First-principles data

Formula & System & Method & Remark & Result \\
\hline
fluorinated ($\bar{1}$11) surface of monoclinic HfO$_{2}$ with 18.3 F atoms per nm² & C atom (bonded to H and 2 O) of intact adsorbed HCOOH, coverage 0.76 × 10¹⁴ cm⁻² & r2SCAN+rVV10 & the surface is metastable, as it has a lower form; a bond of the surface opens & bond length C-H 1.09 Å; shortest bond length C-O 1.23 Å; longest bond length C-O 1.29 Å; height above the adsorbate-free surface's top heavy atom 1.0 Å \\
α-cristobalite SiO2(101) with 4.9 single silanols per nm² & C atom (in C9H17N2O3Zr; bonded to 2 H, N and O) of the adsorbed product of the step O-Zr(C5H5)(NMe2)2* + O3 → O-Zr(C5H5)(NMe2)(NMeCH2-OOOH)* (earlier: ZrCp(NMe2)3 binds at O-H and loses NMe2 as HNMe2), coverage 0.61 per nm² & r2SCAN+rVV10 & the product may have lower forms & bond length C-H 1.10 Å; bond length C-N 1.42 Å; bond length C-O 1.45 Å; height above the adsorbate-free surface's top heavy atom 1.4 Å \\
amorphous InGaZnO$_{4}$ with 6.9 OH groups/nm² & C atom (bonded to 3 H and C) of intact adsorbed EtOH, coverage 0.86 × 10¹⁴ cm⁻² & r2SCAN+rVV10 & one small patch, and a learned potential made the glass; the surface is metastable, as it has a lower form & bond length C-H 1.09 Å; bond length C-C 1.51 Å; height above the adsorbate-free surface's top heavy atom 0.5 Å \\
pristine molybdenum (110) substrate & C atom (bonded to H, 2 C and Hf; one of 5 alike) of intact adsorbed HfCp(NMe2)3, coverage 0.89 × 10¹⁴ cm⁻² & r2SCAN+rVV10 & - & bond length C-H 1.08 Å; shortest bond length C-C 1.41 Å; longest bond length C-C 1.42 Å; bond length C-Hf 2.61 Å; height above the adsorbate-free surface's top heavy atom 5.3 Å \\
ruthenium (0001) bearing a complete H adlayer in the fcc positions & C atom (in C4H10AlO; bonded to 3 H and C; one of 2 alike) of reacted AlMe2(OiPr) (split into C4H10AlO (on Ru) and CH4 (with H from the slab, with no bond to the surface)), coverage 0.99 × 10¹⁴ cm⁻² & r2SCAN+rVV10 & other products may be lower & bond length C-H 1.09 Å; bond length C-C 1.52 Å; height above the adsorbate-free surface's top heavy atom 4.2 Å \\
bare α-Al2O3(0001) & C atom (bonded to 3 H and N; one of 2 alike) of intact adsorbed HNMe2, coverage 0.73 per nm² & r2SCAN+rVV10 & - & bond length C-H 1.09 Å; bond length C-N 1.48 Å; height above the adsorbate-free surface's top heavy atom 2.8 Å \\
pristine copper (111) substrate & C atom (bonded to 2 H and 2 C) of intact adsorbed Si(nPr)(OMe)3, coverage 0.67 × 10¹⁴ cm⁻² & r2SCAN+rVV10 & - & bond length C-H 1.10 Å; shortest bond length C-C 1.52 Å; longest bond length C-C 1.54 Å; height above the adsorbate-free surface's top heavy atom 3.4 Å \\
pristine tungsten (110) substrate & C atom (bonded to H and 2 C, and to W of the surface) of intact adsorbed acetylacetone (enol), coverage 0.88 × 10¹⁴ cm⁻² & r2SCAN+rVV10 & - & bond length C-H 1.08 Å; shortest bond length C-C 1.44 Å; longest bond length C-C 1.47 Å; bond length C-W (to the surface) 2.20 Å; height above the adsorbate-free surface's top heavy atom 2.3 Å \\
bare CoSi2(111), ending in a Si-Co-Si trilayer & C atom (in C6H16NSi; bonded to H, N and 2 C; one of 2 alike) of reacted SiH3(NiPr2) (split into C6H16NSi (on Co and Si) and H (on Co and Si)), coverage 0.91 per nm² & r2SCAN+rVV10 & other products may be lower & bond length C-H 1.09 Å; bond length C-N 1.51 Å; bond length C-C 1.53 Å; height above the adsorbate-free surface's top heavy atom 2.6 Å \\
bare, unpassivated NiSi(010) (space group No. 62, Pnma setting, b shortest) & C atom (bonded to H, N and 2 C; one of 2 alike) of intact adsorbed SiH3(NiPr2), coverage 0.89 × 10¹⁴ cm⁻² & r2SCAN+rVV10 & the thin slab distorts; the surface is metastable, as it has a lower form & bond length C-H 1.09 Å; bond length C-N 1.52 Å; bond length C-C 1.52 Å; height above the adsorbate-free surface's top heavy atom 2.8 Å \\
clean TiN(100) surface & C atom (bonded to 2 H and 2 C; one of 2 alike) of intact adsorbed 3-hexyne, coverage 0.86 × 10¹⁴ cm⁻² & r2SCAN+rVV10 & a bond of the surface opens & bond length C-H 1.10 Å; shortest bond length C-C 1.49 Å; longest bond length C-C 1.53 Å; height above the adsorbate-free surface's top heavy atom 3.3 Å \\
pristine iridium (111) substrate & C atom (in C8H13Pt; bonded to 3 H and Pt; one of 2 alike) of the adsorbed product of the step Pt(MeCp)Me3 → Pt(MeCp)Me2* + Me*, coverage 0.98 × 10¹⁴ cm⁻² & r2SCAN+rVV10 & the product may have lower forms & bond length C-H 1.09 Å; bond length C-Pt 2.09 Å; height above the adsorbate-free surface's top heavy atom 3.4 Å \\
2×1-reconstructed Si(100) slab with both atoms of every dimer singly F-terminated & C atom (in C2H6Ga; bonded to 3 H and Ga; one of 2 alike) of reacted GaMe3 (split into C2H6Ga (on Si) and CH3 (on Si)), coverage 0.85 × 10¹⁴ cm⁻² & r2SCAN+rVV10 & other products may be lower & bond length C-H 1.09 Å; bond length C-Ga 1.95 Å; height above the adsorbate-free surface's top heavy atom 1.8 Å \\
pristine β-Si$_{3}$N$_{4}$(0001) & C atom (in C2H5O; bonded to 3 H and C) of reacted EtOH (split into C2H5O (on Si) and H (on N)), coverage 0.67 × 10¹⁴ cm⁻² & r2SCAN+rVV10 & the surface is metastable, as it has a lower form; other products may be lower & bond length C-H 1.09 Å; bond length C-C 1.51 Å; height above the adsorbate-free surface's top heavy atom 3.2 Å \\
pristine rhodium (111) substrate & C atom (bonded to H, 2 C and Mg, and to Rh of the surface) of intact adsorbed MgCp2, coverage 1.01 × 10¹⁴ cm⁻² & r2SCAN+rVV10 & partly dissociated, with a bond stretched by over 18%; at best metastable, as a reacted form is lower & bond length C-H 1.10 Å; bond length C-C 1.44 Å; bond length C-Mg 2.48 Å; bond length C-Rh (to the surface) 2.36 Å; height above the adsorbate-free surface's top heavy atom 2.5 Å \\